Simulation summary

tetragonal CsCrF$_{3}$ (No. 127) was studied in r²SCAN+U, where its calculated bandgap equals 2.52 eV.

CsHgCl3 (I4/mcm) was studied in HSE, where its calculated bandgap equals 1.35 eV.

Within r²SCAN+rVV10, orthorhombic K$_{2}$CuVSe$_{4}$ (No. 70) is found to have a calculated bandgap of 1.16 eV.

Within r²SCAN, tetragonal BaPr$_{2}$MnS$_{5}$ (No. 140) (remark: 4f levels left out) is found to have a calculated bandgap of 1.41 eV.

Within r²SCAN, Cu7O8 (Fm-3m) is found to have a calculated bandgap of 0.00 eV.

Within HSE, monoclinic In$_{2}$Se$_{2}$S (No. 8) is found to have a calculated bandgap of 1.60 eV.

monoclinic P$_{2}$O$_{2}$ClF$_{3}$ (No. 4) was studied in r²SCAN+rVV10, where its calculated bandgap equals 5.09 eV.

Within r²SCAN, monoclinic GeSi$_{2}$O$_{6}$ (No. 5) is found to have a calculated bandgap of 5.58 eV.

Within HSE06 with spin-orbit coupling, triclinic LuHfNbO$_{6}$ (No. 2) is found to have a calculated bandgap of 4.93 eV.

CaPoF6 (P-1) was studied in HSE, where its calculated bandgap equals 6.15 eV.

Within r²SCAN, Na2CrMoS4 (P2/m) is found to have a calculated bandgap of 1.03 eV.

Within HSE, orthorhombic Mg$_{2}$TiO$_{4}$ (magnesium orthotitanate) (No. 55) is found to have a calculated bandgap of 4.24 eV.

Pd2In (P63/mmc) was studied in r²SCAN, where its calculated bandgap equals 0.00 eV.

Within HSE, Ba6N3Br2Cl (P-3m1) is found to have a calculated bandgap of 1.91 eV.

orthorhombic MnNi$_{6}$GeTe (No. 38) was studied in HSE, where its calculated bandgap equals 0.00 eV.

Within optB86b-vdW, trigonal Rh$_{4}$SbTe$_{7}$ (No. 156) is found to have a calculated bandgap of 0.00 eV.

tetragonal BaCuN (No. 131) was studied in r²SCAN, where its calculated bandgap equals 0.00 eV.

tetragonal SrBiO$_{3}$ (No. 87) was studied in HSE, where its calculated bandgap equals 0.92 eV.

monoclinic LiAgO$_{2}$ (No. 12) was studied in HSE, where its calculated bandgap equals 1.95 eV.

rhombohedral MgAl$_{2}$Se$_{4}$ (No. 166) was studied in HSE, where its calculated bandgap equals 2.03 eV.

Within r²SCAN+U, cubic HeFe$_{2}$F$_{6}$ (No. 225) is found to have a calculated bandgap of 4.29 eV.

Within HSE, tetragonal SrZnCl$_{4}$ (No. 88) is found to have a calculated bandgap of 6.06 eV.

Within r²SCAN+U, monoclinic Hg$_{2}$MnUO$_{6}$ (No. 5) is found to have a calculated bandgap of 1.36 eV.

Cs2AcBr5 (C2/c) was studied in HSE, where its calculated bandgap equals 5.35 eV.